compound & case & functional & remark & gallium-71 quadrupolar coupling C_Q [MHz] & electric field gradient asymmetry parameter \\
\hline
a-Ga-Zn-O (cation ratio Ga:Zn = 5:1) & Ga atom (bonded to 5 O at 1.83 to 2.08 Å), quenched structure 3, no defects & DFT (r2SCAN) & such values missed their lab check; a learned potential made the glass & 23.7 & 0.26 \\